When the reaction GeH4(g) → GeH3* + H* (dissociative adsorption) at facing atoms of two dimer rows (bare Si and bare Si) on clean Si(001)-2x1 (slab model with a 2.36 nm² lateral cell) is calculated with r2SCAN+rVV10 (remark: a state with two lone dangling bonds may have a lower, spin-polarized form), the zero-point correction to the reaction energy (from the separated reactants to the product) is 0.05 eV.

When a Zn atom (bonded to 3 O and 1 H; to 4 O without the defect; 1.70 Å from the defect) at interstitial H (charge -1; as H on metal; nearest metals Zn at 1.7 Å, Zn at 1.7 Å, Ga at 2.6 Å, Zn at 2.7 Å and Ga at 3.0 Å) in amorphous In-Ga-Zn-O (In:Ga:Zn = 1:3:6) is calculated with DFT-r2SCAN (remark: such values missed their lab check; a learned potential made the glass; usually not the lowest form at this charge; the sign means little, as η is near 1), the quadrupole coupling C_Q of ⁶⁷Zn is -18.8 MHz and the field-gradient asymmetry η is 0.90.

We ran PBE0-D3(BJ)/SMD//B3LYP-D4 on the rupture of the Si–N bond of SiF3-N(SiH3)2 (a molecular model of silicon nitride) by a water molecule aided by the H2PO4⁻ anion under aqueous conditions (3 additional explicit water molecules, 1 M etchant, associative mechanism) (remark: this method missed its lab check; in ωB97M-V/SMD it lies below a neighboring minimum, so is no barrier from that side) and found that its Gibbs energy of the fifth transition state relative to the separated reactants (Si-N breaks and H transfer, 25 °C) is 8.4 kJ/mol.

We ran RPBE//r2SCAN+rVV10 on the reaction Zr(NMe2)2* + F* + Ga(NMe2)3(g) → Zr(NMe2)3* + GaF(NMe2)2(g) at a top Zr atom (originally bonded to already come out onto the surface, 6.4 Å from its site, and has 6 F) on fluorinated monoclinic ZrO2(-111), with 18.0 F per nm² (in a rebuilt form of the surface, 1.33 nm² cell) (remark: not checked against measurements; includes a rearrangement of the surface; the surface has many rebuilt forms, and lower ones may exist; the surface is metastable, as it has a lower form) and found that its reaction energy of the ligand's uptake is 0.22 eV.

When the reaction of the H2F3⁻ anion with SiF3–OSi(OH)3 (model compound for SiO2) that cleaves the Si–O linkage in water (3 additional explicit water molecules, 1 M etchant, associative mechanism) is calculated with LC-ωPBE-D3(BJ)/SMD//B3LYP-D4 (remark: this method missed its lab check; in ωB97M-V/SMD it lies below a neighboring minimum, so is no barrier from that side), the Gibbs energy of the third transition state relative to the separated reactants (H transfer, 25 °C) is -23.1 kJ/mol.

We ran DFT-r2SCAN on the 11 O atoms (those within 4 Å of the defect) at an O vacancy holding one H (charge -1; as H on metal; the missing O was bonded to 1 In, 1 Ga and 2 Zn; nearest metals Ga at 1.9 Å, Zn at 2.0 Å, In at 2.2 Å, Zn at 2.7 Å and Ga at 3.5 Å) in low-density amorphous InGaZnO4 (5.53 g/cm³) (remark: not checked against measurements; a learned potential made the glass; it may ionize in a larger cell; metals trap two of the electrons, and in HSE06 such forms are almost never as stable as charge +1; without the cell's charged background, about 0.2 eV higher per unit of positive charge) and found that its mean initial-state O 1s binding-energy shift (relative to the same atoms without the defect) is -0.01 eV.

When the asymmetric 61.9° grain boundary (1 -5 5)/(-7 -1 1) (Σ17) in A15 Mo3Al is calculated with LAK + Landauer transport (remark: the same calculation in r2SCAN missed its lab check on pure metals' clean boundaries; may depend on the cell's size; may not be converged), the specific resistance is 2.85 fΩ m², the mean electron reflection probability (incident from the (1 -5 5) grain) is 58.2 %, the mean electron reflection probability (incident from the (-7 -1 1) grain) is 63.0 % and the Landauer conductance per area is 0.2126 ×10¹⁵ S/m².

When the reaction CF3C2H4SH → C3H4F3S* + H* (by S-H scission) on clean Mo(110) (lateral cell area 1.12 nm², under 10 Pa of gas) is calculated with transition-state theory on optB88-vdW//r2SCAN+rVV10 (remark: r2SCAN+rVV10 missed its lab check on sticking probabilities), the Arrhenius activation energy of the reaction from the adsorbed state (250 °C) is 0.19 eV, the log10 of the rate constant of the reaction from the adsorbed state in s⁻¹ (250 °C) is 10.7, the log10 of the reverse rate constant in s⁻¹ (250 °C) is -4.4 and the log10 of the reaction probability per collision (250 °C) is 0.0.

When a C atom (bonded to 3 H and N; one of 3 alike) of intact adsorbed NMe3 on bare Rh(111) (coverage 1.01 per nm²) is calculated with r2SCAN on r2SCAN+rVV10 geometries, the Bader charge of C (ground state) is 0.26 e, the Bader charge of C (with the core hole, counting its charge) is -0.80 e and the adsorbate's gain of Bader electrons with the core hole (which overstates the charge transfer) is 0.40.

We ran DFT-r2SCAN on Ge_N in aluminum nitride (μ_tot(q = +4) = 1 μB, μ_tot(q = +3) = 2 μB) (remark: one charge is never the lowest (negative U); an unsure charge correction; such values missed their lab check) and found that its emission width at 0 K (electron capture at charge +4) is 0.57 eV.

When AlMe3 adsorbed on α-quartz SiO2(10-10) with 7.6 vicinal silanols per nm² (adsorbed as the whole molecule, 0.76 per square nanometre) is calculated with RPA@PBEsol//r2SCAN+rVV10 (remark: not checked against measurements; counts from the monomer, though the vapour can be largely dimers), the adsorption energy (negative if bound) is -0.92 eV.

We ran LAK + Boltzmann transport with a constant mean free path on MgPt5As (P4/mmm) (at the r2SCAN equilibrium geometry) (remark: the same calculation in r2SCAN missed its lab check) and found that its apparent carrier density from the size of the mean Hall coefficient at 295 K is 1.49 ×10²² cm⁻³ and its Hall mobility at 295 K per nm of mean free path is 2.53 cm²/(V s).

When gaseous Y(C12H19N2)(C5H5)2 (C12H19N2 has SMILES CC(C)N=C([N-]C(C)C)C1=CC=CC1) (from the crystal with space group P21/c, 4 formula units per primitive cell) is calculated with rev-vdW-DF2, the dipole moment is 2.59 D, the mean Y-N bond length is 2.335 Å and the mean Y-C bond length is 2.655 Å.

We ran rev-vdW-DF2 on an adatom of In on free-standing monolayer 2H-MoTe2 (remark: not checked against measurements) and found that its binding energy of the free neutral atom to the sheet (positive if bound) is 1.23 eV.

When β-TiCu4 (r2SCAN-optimized geometry with lattice parameters b < a < c) is calculated with PBEsol + Boltzmann transport with a constant mean free path (remark: not checked against measurements), the transverse orbital magnetoresistance Δρ/ρ (averaged over three axes, with field times mean free path at 100 T nm) is 2.0 %, the transverse orbital magnetoresistance Δρ/ρ (averaged over three axes, with field times mean free path at 1000 T nm) is 47 %, the longitudinal orbital magnetoresistance Δρ/ρ (averaged over three axes, with field times mean free path at 100 T nm) is 1.1 % and the longitudinal orbital magnetoresistance Δρ/ρ (averaged over three axes, with field times mean free path at 1000 T nm) is 19 %.

When a capacitor at V = 0 (film: wurtzite AlN (0001), both electrodes: RuO2 (100) with O termination) (8-cation-layer single-domain film, rutile-type RuO2 coherently strained to it) is calculated with PBEsol on r2SCAN+rVV10 geometries (remark: the same calculation in r2SCAN+rVV10 missed its lab check; an electrode reconstructed; an interface reacted; includes any change in the interface's bonding), the change in the electron barrier on polarization switching (pointing away from the electrode minus toward it) is 1.32 eV.

We ran CCSD(T)//ωB97X-D3(BJ) on the gas-phase dissociative ionization e⁻ + Hdmap → dmap + H⁺ + 2 e⁻ (parent molecule: 1-dimethylamino-2-propanol, dmap: 1-dimethylamino-2-propoxyl radical) and found that its thermochemical threshold energy at 0 K is 18.13 eV.

When Ga-doped polar orthorhombic ZrO2 (Pca2₁) with Ga on 12.5% of cation sites and charge-compensating vacancies on 3.12% of O sites (cell and ions relaxed to zero stress, single Zr28Ga4O62 SQS cell) is calculated with DFT (LDA) (remark: not checked against measurements; the polar phase is strongly distorted), the lattice constant a is 5.191 Å, the lattice constant b is 5.002 Å and the lattice constant c is 5.030 Å.

We ran ωB97M-V without VV10//ωB97X-D3(BJ) on gaseous HCOOMe (name: methyl formate) and found that its dipole moment is 1.90 D and its mean static electronic polarizability is 5.06 Å³.

We ran HSE06 on r2SCAN geometries on a Ga atom (bonded to 4 O; 3.21 Å from the defect) at interstitial H (charge +1; as a hydroxyl; nearest metals In at 2.6 Å, In at 2.7 Å, In at 2.7 Å, Zn at 2.8 Å and Ga at 3.2 Å) in amorphous In-Ga-Zn-O (In:Ga:Zn = 2:1:1) (remark: such values missed their lab check; a learned potential made the glass; the sign means little, as η is near 1) and found that its quadrupole coupling C_Q of ⁷¹Ga is 16.6 MHz.

When a free-standing HfO2 slab (parent phase: polar orthorhombic Pca21, orientation: (111), cation layers: 5) (c as the polar axis, biaxial strain of -1.5%, no adsorbates) is calculated with r2SCAN+rVV10 (remark: not checked against measurements; includes the effect of the field from its faces' net charge), the excess energy per surface area (mean of both faces, relative to the equally strained crystal) is 1.709 J/m² and the energy relative to the bulk monoclinic (P21/c) phase without strain is 530.4 meV per cation.

When the gas-phase reaction [InI]2 → 2 InI is calculated with ωB97M-V//PBE0-D3(BJ), the dissociation enthalpy at 298 K is 79.7 kJ/mol, the Gibbs energy of reaction at 298 K and 1 bar is 41 kJ/mol, the Gibbs energy of reaction at 500 K and 1 bar is 11 kJ/mol and the Gibbs energy of reaction at 700 K and 1 bar is -19 kJ/mol.

We ran ωB97M-V//ωB97X-D3(BJ) on gaseous ReO3(NH2) (name: amidotrioxorhenium) and found that its N 2p share of the orbital emptied by vertical ionization is 70 %, its O 2p share of the orbital emptied by vertical ionization is 29 % and its root-mean-square radius of the orbital emptied by vertical ionization is 1.7 Å.

We ran rev-vdW-DF2 on RhCl(CO)2* + AlH3* -> AlH3Cl* + Rh(CO)2* on Al/Rh-terminated RhAl (110) (remark: this method missed its lab check; further bonds break past the saddle) and found that its activation barrier from the separately adsorbed reactants is 0.73 eV.